Relaxed structures from a DFT study of these cases:
- C on O's site with added F near the interface of amorphous HfO2 on amorphous InGaZnO4
- C on O's site near the interface of amorphous HfO2 on amorphous InGaZnO4

They can include metastable forms and reference structures, such as a clean host or a free molecule. Learned potentials proposed many of the starting structures, and made any amorphous part.

A periodic cell (CGa20Hf40In20O159Zn20, charge +2), relaxed in r2SCAN:
260
Lattice="11 0 0 0 11 0 0 0 26.3517" pbc="T T T"
O 7.822 1.017 0.068
O 6.023 8.372 0.115
In 1.713 9.292 0.243
O 5.158 0.068 0.459
O 4.359 5.7 0.471
Ga 0.847 4.339 0.737
O 3.421 8.253 0.708
In 9.469 2.183 0.892
O 10.334 5.578 0.922
Zn 5.224 1.997 1.018
O 0.22 7.946 1.126
Zn 7.003 7.568 1.632
O 7.597 9.759 1.551
O 7.186 5.473 1.718
In 4.826 9.57 1.834
O 0.746 10.295 1.847
In 1.874 1.053 1.9
In 9.693 9.592 1.864
O 0.76 2.865 2.009
O 1.832 5.381 1.992
Zn 7.263 0.592 2.068
O 3.652 2.162 2.189
Ga 8.983 5.536 2.319
In 3.638 6.607 2.264
O 8.821 7.492 2.312
O 6.629 2.429 2.353
Ga 0.661 6.787 2.496
O 9.265 0.837 2.605
O 9.216 3.675 2.684
Zn 6.165 4.22 2.827
O 5.374 7.768 2.795
O 3.204 10.463 2.838
Zn 2.918 3.77 2.893
O 1.982 7.842 3.174
O 4.502 4.862 3.441
O 5.847 10.881 3.397
Ga 1.612 9.642 3.574
Zn 4.235 0.962 3.707
O 10.471 5.959 3.675
Zn 8.117 2.484 3.848
In 0.117 3.877 3.801
O 10.371 9.343 3.94
O 1.251 0.671 4.069
O 7.733 6.042 4.508
In 9.174 7.664 4.536
In 10.222 0.446 4.565
O 2.006 4.035 4.605
In 5.849 7.249 4.751
Ga 6.881 10.442 4.82
O 3.729 6.835 4.906
O 7.346 8.719 5.003
O 6.789 3.316 5.054
O 8.199 0.764 5.192
O 10.242 2.656 5.205
O 3.771 1.814 5.367
O 2.101 9.489 5.431
In 3.719 4.812 5.503
Ga 7.319 4.865 5.862
In 2.055 0.723 6.054
Zn 5.451 2.227 6.07
Ga 3.041 8.041 6.057
O 6.023 0.176 6.298
O 5.707 5.673 6.297
O 9.956 7.614 6.505
O 0.025 10.831 6.463
O 4.804 8.513 6.657
Zn 0.461 8.877 6.699
Ga 10.7 3.114 6.925
Ga 7.775 1.073 7.052
O 0.139 4.836 7.352
O 8.411 4.942 7.352
O 1.886 7.485 7.358
Ga 4.924 10.195 7.389
O 3.401 4.526 7.538
O 1.06 2.006 7.626
Ga 9.823 6.149 7.557
O 6.489 2.313 7.728
Zn 5.637 7.033 7.686
O 3.226 10.844 7.654
O 9.239 2.249 7.763
Zn 1.822 5.642 7.946
O 8.534 10.683 7.989
In 10.466 0.474 8.39
O 7.305 7.28 8.627
O 0.661 9.601 8.786
In 7.905 3.564 8.906
O 5.876 10.372 8.939
In 7.727 9.197 9.105
Zn 2.137 2.414 9.17
Ga 4.302 4.623 9.22
Ga 2.408 10.147 9.173
O 4.63 6.532 9.26
O 10.317 6.666 9.318
Zn 5.529 1.622 9.42
O 3.953 2.848 9.692
O 6.224 4.585 9.943
O 2.445 5.522 9.923
Ga 10.951 8.339 9.937
O 3.65 8.999 9.88
O 2.226 0.652 10.164
O 7.244 2.106 10.287
O 10.137 0.876 10.387
Ga 3.222 7.232 10.389
In 6.46 6.641 10.513
O 9.365 9.098 10.505
O 9.081 4.053 10.687
Ga 5.113 9.925 10.68
O 0.93 3.035 10.787
Ga 9.79 5.731 10.845
O 1.406 7.853 10.985
O 6.592 8.801 11.014
O 5.16 0.697 11.111
In 8.331 0.729 11.308
Zn 0.808 0.965 11.344
Ga 1.757 4.549 11.39
O 8.34 6.545 11.627
Zn 7.064 3.502 11.707
O 4.583 6.983 11.888
In 3.597 1.84 11.953
O 0.222 5.524 12.018
O 3.449 4.22 12.07
In 10.179 3.14 12.386
In 8.514 8.604 12.425
O 4.374 9.664 12.533
O 2.166 9.885 12.459
O 8.274 2.239 12.85
Ga 1.249 8.218 12.83
Ga 4.471 5.436 12.87
O 6.244 4.675 13.033
O 7.971 10.586 12.963
O 0.085 1.16 13.106
C 3.28 10.042 13.09
O 10.543 8.75 13.219
Zn 5.553 8.221 13.391
O 1.166 3.625 13.483
Zn 7.929 5.853 13.62
O 2.011 6.761 13.657
O 7.294 7.661 13.797
O 9.523 4.608 13.897
Zn 10.566 10.468 14.055
Hf 0.607 5.392 14.22
Hf 1.586 1.856 14.455
Hf 7.685 0.951 14.565
O 5.941 2.254 14.737
O 4.38 5.62 14.731
Zn 3.324 10.143 14.98
O 4.655 8.477 15.08
Hf 5.776 4.207 15.182
O 1.927 8.728 15.24
O 9.256 10.977 15.37
O 0.906 0.158 15.587
O 3.03 2.385 15.737
O 0.315 2.75 15.714
O 7.378 5.239 15.702
O 6.383 10.923 15.745
O 8.642 2.377 15.756
O 10.397 5.96 15.761
Hf 3.182 7.126 15.757
O 1.857 5.357 15.953
Hf 9.25 4.259 16.063
Hf 4.923 1.456 16.441
O 3.966 10.715 16.598
Hf 10.237 1.227 16.709
Hf 5.636 9.252 16.826
Hf 0.968 9.457 16.94
O 5.226 3.626 16.952
O 7.262 8.057 17.054
O 10.505 8.037 17.254
Hf 1.885 3.323 17.352
O 4.491 7.537 17.397
O 2.034 7.617 17.43
Hf 0.489 6.222 17.505
O 10.849 4.149 17.561
O 10.334 10.501 17.835
O 8.428 4.646 17.878
Hf 7.025 6.07 17.929
O 5.856 1.351 18.142
O 0.988 1.743 18.195
Hf 8.865 8.759 18.235
O 9.302 1.907 18.36
O 3.379 2.371 18.398
O 2.134 10.099 18.362
O 2.015 5.052 18.62
O 7.836 10.418 18.668
O 5.141 9.674 18.781
Hf 5.201 3.186 19.127
O 5.793 5.165 19.075
Hf 3.385 8.428 19.087
O 8.119 7.107 19.223
Hf 9.809 3.713 19.328
O 10.53 5.979 19.348
Hf 2.498 0.797 19.604
Hf 9.526 0.36 19.723
Hf 6.211 0.151 19.893
O 1.543 7.742 19.883
O 9.866 9.004 20.017
O 6.785 2.493 20.214
O 4.484 1.22 20.393
Hf 1.323 5.713 20.433
O 8.543 4.694 20.491
O 0.458 0.185 20.567
O 4.154 7.434 20.643
O 2.938 9.914 20.639
O 0.386 3.928 20.699
O 9.629 2.156 20.815
O 4.25 3.877 20.812
O 8.008 0.158 21.045
Hf 9.192 6.565 20.982
Hf 0.677 9.132 21.13
O 2.216 1.987 21.281
O 5.925 9.829 21.56
Hf 7.46 3.514 21.783
Hf 4.491 5.705 21.785
O 0.038 6.941 21.816
Hf 0.34 2.151 21.887
O 7.89 7.766 21.891
O 2.404 5.845 22.097
O 6.422 5.235 22.16
Hf 4.053 2.303 22.305
Hf 4.08 9.225 22.312
Hf 7.856 9.716 22.467
O 2 8.651 22.64
O 10.055 9.52 22.596
O 3.966 0.2 22.849
O 6.057 2.418 22.899
O 8.837 5.505 22.861
O 4.992 7.363 23.143
O 8.598 2.839 23.333
O 4.054 4.26 23.273
O 0.587 0.752 23.46
O 0.32 3.335 23.523
Hf 1.426 6.942 23.534
Hf 7.171 6.676 23.562
O 8.475 0.016 24.065
O 7.205 8.68 24.149
O 3.173 2.072 24.263
Hf 9.629 4.346 24.387
Hf 10.361 10.382 24.427
O 6.079 0.249 24.545
O 3.882 9.258 24.547
Hf 7.186 1.984 24.637
O 10.992 5.975 24.634
O 2.878 6.339 24.759
Hf 4.077 0.24 24.888
O 5.82 5.768 24.875
O 0.552 8.576 24.919
Hf 1.158 2.036 25.011
Hf 3.979 4.325 25.25
O 8.412 6.293 25.271
Hf 4.525 7.402 25.364
O 5.494 2.962 25.7
O 8.193 3.563 25.703
Hf 7.23 9.994 25.802
O 10.739 0.789 25.926
O 10.717 3.329 25.946
Hf 10.088 7.231 25.932
O 9.259 9.209 25.948
O 2.229 3.655 26.032
O 2.338 0.376 26.124
Zn 6.942 4.962 26.243

A periodic cell (CGa20Hf40In20O159Zn20, charge +2), relaxed in r2SCAN:
260
Lattice="11 0 0 0 11 0 0 0 26.3517" pbc="T T T"
O 7.926 1.044 0.053
O 6.075 8.38 0.076
In 1.733 9.31 0.236
O 4.348 5.712 0.447
O 5.208 0.067 0.465
Ga 0.848 4.322 0.717
O 3.449 8.27 0.684
O 10.342 5.554 0.823
In 9.604 2.088 0.947
Zn 5.254 2.003 1.023
O 0.224 7.927 1.116
O 7.636 9.755 1.516
Zn 7.001 7.497 1.583
O 7.192 5.41 1.688
In 4.861 9.559 1.836
O 0.76 10.271 1.845
In 1.904 1.024 1.92
In 9.704 9.526 1.877
O 0.729 2.809 1.966
O 1.829 5.349 1.984
Zn 7.299 0.574 2.08
O 3.666 2.145 2.196
Ga 9.01 5.486 2.216
In 3.649 6.587 2.245
O 8.797 7.432 2.311
O 6.639 2.384 2.403
Ga 0.673 6.77 2.494
O 9.301 0.762 2.619
O 9.223 3.627 2.653
O 5.389 7.728 2.771
O 3.221 10.444 2.831
Zn 2.952 3.766 2.879
Zn 6.218 4.186 2.891
O 2.008 7.814 3.152
O 4.532 4.838 3.445
O 5.86 10.835 3.385
O 10.466 5.908 3.621
Ga 1.635 9.613 3.575
Zn 4.264 0.939 3.719
In 0.111 3.827 3.79
Zn 8.138 2.461 3.905
O 10.368 9.248 3.93
O 1.236 0.621 4.075
In 10.202 0.355 4.571
O 2.002 4.009 4.572
O 7.7 5.959 4.607
In 9.156 7.572 4.554
In 5.848 7.15 4.735
Ga 6.846 10.367 4.838
O 3.738 6.775 4.904
O 7.322 8.643 4.977
O 6.79 3.261 5.113
O 8.166 0.699 5.178
O 10.213 2.62 5.195
O 3.749 1.771 5.378
O 2.132 9.448 5.415
In 3.697 4.75 5.517
Ga 7.291 4.792 5.986
Ga 3.034 7.988 6.042
In 2.047 0.634 6.067
Zn 5.424 2.172 6.111
O 5.944 0.116 6.283
O 5.638 5.565 6.353
O 0.019 10.68 6.419
O 9.933 7.48 6.528
O 4.761 8.49 6.666
Zn 0.441 8.733 6.764
Ga 10.665 3.049 6.939
Ga 7.701 1 7.041
O 1.879 7.367 7.311
Ga 4.846 10.161 7.436
O 0.076 4.759 7.465
O 8.338 4.873 7.513
O 1.034 1.915 7.575
O 3.318 4.327 7.554
O 9.183 2.163 7.71
Ga 9.758 6.087 7.68
Zn 5.556 7.011 7.669
O 3.127 10.768 7.746
O 6.446 2.233 7.784
O 8.438 10.529 7.859
Zn 1.796 5.554 7.995
In 10.376 0.314 8.272
O 7.177 7.295 8.65
O 0.578 9.463 8.799
In 7.939 3.361 9.037
O 5.757 10.378 8.984
Zn 2.151 2.346 9.095
Ga 4.444 4.426 9.064
O 4.491 6.343 9.156
In 7.54 9.235 9.165
Ga 2.302 10.065 9.29
Zn 5.506 1.321 9.493
O 10.166 6.663 9.46
O 3.974 2.746 9.761
O 6.191 4.457 9.952
O 2.169 5.641 10.012
O 3.586 8.911 9.972
Ga 10.796 8.367 10.105
O 9.968 0.839 10.152
O 2.062 0.574 10.283
O 7.151 1.929 10.38
Ga 3.139 7.161 10.392
In 6.292 6.561 10.458
O 1.077 3.02 10.64
O 9.173 9.141 10.59
O 9.046 3.895 10.848
Ga 9.585 5.635 10.931
O 6.449 8.69 11.053
O 1.271 8.245 11.209
Ga 4.878 9.69 11.172
O 5.014 0.486 11.263
Zn 0.461 1.246 11.259
Ga 1.509 4.589 11.367
In 8.407 0.707 11.469
O 8.08 6.434 11.639
Zn 6.555 3.299 11.715
O 4.426 6.696 11.723
In 3.364 1.579 11.803
O 0.062 5.566 12.054
In 8.241 8.498 12.408
O 10.16 1.148 12.767
In 9.584 3.147 12.929
O 2.668 4.354 12.862
Ga 4.187 5.346 12.887
O 4.163 9.256 12.857
O 7.64 2.24 13.015
Ga 1.052 8.642 13.036
O 5.824 4.479 13.118
O 1.412 10.617 13.109
O 7.801 10.555 13.127
O 10.218 8.662 13.345
Zn 7.464 5.792 13.591
O 1.734 7.017 13.704
Zn 5.405 8.149 13.741
O 0.483 3.576 13.937
O 9.213 4.939 13.9
O 7.137 7.643 13.908
Zn 9.738 10.411 13.96
C 1.173 0.442 14.065
Hf 0.325 5.576 14.155
Hf 2.196 2.529 14.381
Zn 3.689 10.16 14.455
O 4.357 6.022 14.645
Hf 7.409 1.062 14.694
O 1.984 9.052 15.051
O 0.435 10.981 15.083
O 3.343 0.819 15.213
O 5.998 2.486 15.306
Hf 2.921 7.279 15.424
O 8.891 2.633 15.458
Hf 5.37 4.401 15.465
O 8.902 0.114 15.589
O 7.119 5.307 15.624
O 4.577 8.619 15.557
O 3.514 3.33 15.767
O 1.722 5.564 15.829
O 10.241 6.127 15.806
O 5.987 10.947 15.786
O 1.065 2.239 16.085
Hf 8.947 4.573 16.09
Hf 10.213 1.419 16.505
Hf 4.733 1.5 16.537
Hf 1.08 9.61 16.822
O 7.462 7.824 16.971
Hf 5.984 9.18 17.029
O 10.667 8.198 17.242
O 2.226 7.775 17.276
O 10.812 4.176 17.359
O 5.385 4.433 17.45
Hf 0.533 6.326 17.436
Hf 1.914 3.409 17.527
O 10.575 10.775 17.677
O 8.253 4.72 17.928
O 5.052 7.528 17.97
O 5.988 1.573 18.111
O 2.335 10.377 18.11
O 9.332 1.964 18.218
O 3.521 2.259 18.171
Hf 6.655 6.122 18.179
Hf 8.899 8.61 18.237
O 7.593 10.134 18.328
O 2.016 5.199 18.568
O 4.968 10.053 18.576
O 1.072 2.226 18.86
Hf 3.486 8.55 19.055
Hf 9.903 3.743 19.227
O 10.528 6.046 19.239
Hf 5.263 3.281 19.259
O 8.065 7.153 19.339
Hf 9.793 0.42 19.586
Hf 2.586 0.879 19.683
O 1.596 7.846 19.743
Hf 6.302 0.292 19.765
O 5.787 5.35 19.786
O 9.979 9.204 19.859
O 6.831 2.552 20.284
O 4.553 1.327 20.367
O 8.62 4.657 20.446
Hf 1.346 5.833 20.417
O 0.592 0.202 20.547
O 2.962 9.984 20.573
O 8.149 0.095 20.733
O 9.772 2.169 20.681
O 4.216 7.646 20.679
O 4.103 3.857 20.804
O 0.361 4.123 20.779
Hf 9.217 6.506 20.98
Hf 0.746 9.182 21.096
O 2.291 2.003 21.41
O 6.006 9.945 21.453
Hf 4.64 5.752 21.63
O 0.09 7.029 21.722
Hf 7.569 3.606 21.839
Hf 0.402 2.281 21.877
O 8.006 7.794 21.905
O 2.517 5.962 22.002
O 6.482 5.244 22.3
Hf 4.171 9.244 22.279
Hf 7.923 9.768 22.348
Hf 4.131 2.36 22.358
O 10.12 9.575 22.517
O 2.076 8.706 22.59
O 4.047 0.236 22.841
O 8.881 5.471 22.815
O 6.175 2.465 22.93
O 5.078 7.406 23.096
O 4.134 4.308 23.228
O 8.796 2.813 23.25
O 0.606 0.82 23.426
O 0.448 3.408 23.536
Hf 1.515 6.987 23.489
Hf 7.213 6.74 23.595
O 8.527 0.102 23.954
O 7.243 8.792 24.067
O 3.277 2.123 24.31
Hf 9.705 4.378 24.374
Hf 10.401 10.417 24.371
O 3.952 9.272 24.507
O 6.134 0.312 24.575
Hf 7.358 1.964 24.578
O 0.055 6.022 24.553
O 2.919 6.358 24.713
Hf 4.14 0.243 24.887
O 5.864 5.844 24.903
O 0.616 8.613 24.873
Hf 1.214 2.037 25.001
Hf 3.985 4.34 25.207
O 8.482 6.383 25.206
Hf 4.557 7.419 25.353
O 8.185 3.638 25.542
O 5.541 3.078 25.782
Hf 7.27 10.009 25.783
O 10.822 0.749 25.904
O 10.717 3.278 25.922
Hf 10.146 7.267 25.862
O 9.3 9.238 25.876
O 2.23 3.686 26.004
O 2.396 0.381 26.113
Zn 6.794 4.789 26.261

A periodic cell (CGa20Hf40In20O159Zn20, charge +2), relaxed in r2SCAN:
260
Lattice="11 0 0 0 11 0 0 0 26.3517" pbc="T T T"
O 7.901 1.034 0.056
O 6.08 8.381 0.081
In 1.752 9.31 0.223
O 5.219 0.066 0.445
O 4.385 5.702 0.444
Ga 0.878 4.349 0.708
O 3.463 8.264 0.679
O 10.357 5.568 0.808
In 9.552 2.148 0.908
Zn 5.285 2.002 1.004
O 0.244 7.936 1.11
O 7.638 9.759 1.522
Zn 7.012 7.509 1.587
O 7.197 5.423 1.701
In 4.886 9.56 1.822
O 0.779 10.278 1.834
In 1.91 1.05 1.88
In 9.716 9.547 1.859
O 0.785 2.852 1.966
O 1.848 5.382 1.977
Zn 7.321 0.577 2.097
O 3.686 2.172 2.155
Ga 9.025 5.503 2.192
In 3.676 6.587 2.23
O 8.812 7.44 2.295
O 6.653 2.385 2.4
Ga 0.696 6.798 2.5
O 9.317 0.794 2.598
O 9.242 3.651 2.615
O 5.4 7.736 2.775
O 3.247 10.491 2.765
Zn 2.959 3.773 2.871
Zn 6.237 4.181 2.904
O 2.04 7.83 3.158
O 4.547 4.84 3.45
O 5.872 10.836 3.389
Ga 1.697 9.643 3.527
O 10.481 5.929 3.613
Zn 4.302 0.981 3.667
In 0.129 3.85 3.758
Zn 8.203 2.475 3.904
O 10.36 9.252 3.914
O 1.246 0.654 4.037
In 10.226 0.345 4.541
In 9.164 7.578 4.546
O 2.009 4.027 4.569
O 7.704 5.965 4.619
In 5.868 7.143 4.734
Ga 6.863 10.362 4.834
O 3.777 6.784 4.917
O 7.331 8.639 4.977
O 10.169 2.645 5.125
O 6.827 3.265 5.092
O 8.197 0.677 5.17
O 3.797 1.824 5.333
O 2.278 9.537 5.329
In 3.71 4.751 5.511
In 2.107 0.644 5.993
Ga 7.302 4.789 5.99
Ga 3.079 8.05 5.999
Zn 5.472 2.172 6.086
O 5.983 0.113 6.297
O 5.649 5.542 6.398
O 0.069 10.631 6.388
O 9.907 7.493 6.539
O 4.798 8.494 6.698
Zn 0.424 8.722 6.773
Ga 10.657 3.084 6.859
Ga 7.732 0.992 7.026
O 1.867 7.431 7.208
O 1.046 1.944 7.41
O 0.082 4.788 7.403
O 8.355 4.868 7.509
Ga 4.896 10.166 7.459
O 3.306 4.363 7.565
O 9.212 2.165 7.651
Ga 9.752 6.096 7.686
Zn 5.612 7.025 7.686
O 3.178 10.787 7.684
O 6.481 2.233 7.769
Zn 1.787 5.637 7.926
O 8.462 10.526 7.863
In 10.416 0.316 8.211
O 7.228 7.323 8.672
Zn 2.235 2.511 8.81
O 0.613 9.48 8.845
In 7.977 3.346 9.013
Ga 4.515 4.511 9.031
O 5.765 10.408 9.046
O 4.538 6.412 9.211
In 7.586 9.259 9.209
Ga 2.338 10.158 9.237
Zn 5.536 1.382 9.482
O 10.184 6.653 9.473
O 4.02 2.808 9.652
O 6.253 4.501 9.9
O 2.128 5.828 9.881
O 2.053 0.757 10.04
O 9.926 0.932 10.048
O 3.566 9.019 10.027
Ga 10.842 8.354 10.129
O 7.2 1.915 10.374
O 1.11 3.147 10.354
Ga 3.153 7.255 10.442
In 6.35 6.604 10.491
O 9.234 9.164 10.627
O 9.051 3.886 10.836
Ga 9.618 5.62 10.944
Zn 0.465 1.43 10.996
O 6.481 8.757 11.073
Ga 4.931 9.856 11.137
Ga 1.548 4.681 11.171
O 4.919 0.677 11.273
O 1.281 8.045 11.254
In 8.479 0.662 11.447
In 3.265 1.922 11.571
Zn 6.694 3.279 11.702
O 8.152 6.455 11.674
O 4.472 6.792 11.798
O 0.077 5.362 12.091
O 3.01 4.141 12.19
O 1.772 10.41 12.42
In 8.31 8.53 12.492
O 10.381 1.123 12.672
In 9.728 3.103 12.843
Ga 4.28 5.266 12.777
O 4.293 9.379 12.837
C 1.921 0.418 13.04
O 7.8 2.194 13.001
O 5.928 4.449 13.033
Ga 1.079 8.399 13.083
O 7.804 10.555 13.058
O 10.296 8.777 13.332
Zn 5.431 8.076 13.546
Zn 7.521 5.718 13.609
O 1.762 6.72 13.67
O 9.291 4.782 13.94
O 7.148 7.576 13.899
O 0.716 3.357 13.951
Zn 10.111 10.572 13.978
Hf 0.397 5.316 14.241
Zn 3.749 10.004 14.507
Hf 7.375 0.963 14.62
O 4.218 5.744 14.596
Hf 1.854 1.779 14.809
O 1.876 8.901 14.828
O 5.862 2.312 15.237
O 0.444 0.107 15.373
Hf 2.912 7.157 15.389
Hf 5.29 4.228 15.459
O 7.071 5.116 15.54
O 4.578 8.4 15.46
O 8.82 10.956 15.499
O 3.155 0.37 15.62
O 8.775 2.522 15.576
O 5.93 10.818 15.707
O 3.355 2.978 15.765
O 10.261 6.021 15.797
O 1.746 5.454 15.938
Hf 8.906 4.484 16.122
O 0.798 2.244 16.402
Hf 10.012 1.22 16.579
Hf 4.693 1.325 16.613
Hf 1.017 9.637 16.755
O 7.474 7.785 16.956
Hf 5.96 9.109 16.981
O 2.225 7.814 17.196
O 10.635 8.171 17.179
O 5.274 4.401 17.413
O 10.798 4.248 17.469
Hf 0.503 6.324 17.458
Hf 1.915 3.442 17.597
O 10.325 10.595 17.797
O 8.178 4.709 17.926
O 5.044 7.551 17.997
O 6.004 1.586 18.091
O 3.495 2.214 18.222
Hf 6.662 6.133 18.198
Hf 8.902 8.66 18.218
O 2.121 10.379 18.185
O 9.342 1.935 18.339
O 7.453 10.07 18.319
O 4.825 10.155 18.382
O 2.029 5.231 18.617
O 1.085 2.332 19.033
Hf 3.435 8.577 19.03
Hf 5.249 3.272 19.254
Hf 9.942 3.73 19.29
O 10.527 6.085 19.28
O 8.051 7.163 19.327
Hf 6.269 0.277 19.743
Hf 9.78 0.41 19.702
Hf 2.561 0.887 19.707
O 1.571 7.855 19.723
O 5.764 5.337 19.769
O 9.917 9.13 19.935
O 6.824 2.551 20.278
O 4.56 1.314 20.369
O 8.619 4.676 20.442
Hf 1.345 5.861 20.443
O 0.582 0.19 20.601
O 4.183 7.64 20.65
O 2.987 9.981 20.561
O 8.099 0.096 20.74
O 9.748 2.18 20.793
O 4.096 3.846 20.803
O 0.346 4.167 20.846
Hf 9.216 6.537 20.965
Hf 0.72 9.158 21.107
O 5.983 9.916 21.407
O 2.313 1.975 21.46
Hf 4.639 5.751 21.617
Hf 7.588 3.595 21.83
O 0.093 7.058 21.751
Hf 0.432 2.311 21.902
O 7.985 7.8 21.905
O 2.523 5.972 22.024
O 6.49 5.236 22.278
Hf 4.164 9.231 22.256
Hf 4.15 2.355 22.36
Hf 7.902 9.764 22.363
O 10.09 9.596 22.531
O 2.07 8.716 22.586
O 4.056 0.222 22.834
O 8.893 5.487 22.817
O 6.184 2.464 22.922
O 5.079 7.394 23.076
O 4.145 4.311 23.222
O 8.759 2.855 23.318
O 0.6 0.838 23.443
Hf 1.525 7 23.506
O 0.45 3.426 23.557
Hf 7.224 6.725 23.578
O 8.514 0.103 23.969
O 7.232 8.782 24.074
O 3.298 2.124 24.314
Hf 9.699 4.401 24.407
Hf 10.389 10.442 24.38
O 3.948 9.257 24.503
O 6.132 0.313 24.555
Hf 7.322 1.994 24.608
O 0.065 6.037 24.562
O 2.932 6.356 24.727
Hf 4.139 0.232 24.871
O 5.879 5.836 24.889
O 0.615 8.628 24.873
Hf 1.22 2.049 25.01
Hf 4.006 4.34 25.196
O 8.494 6.358 25.206
Hf 4.574 7.418 25.341
O 8.233 3.616 25.652
O 5.582 3.071 25.751
Hf 7.264 10.021 25.782
O 10.808 0.779 25.917
O 10.751 3.302 25.928
Hf 10.151 7.281 25.865
O 9.299 9.245 25.884
O 2.258 3.696 26.001
O 2.391 0.382 26.094
Zn 6.815 4.814 26.268
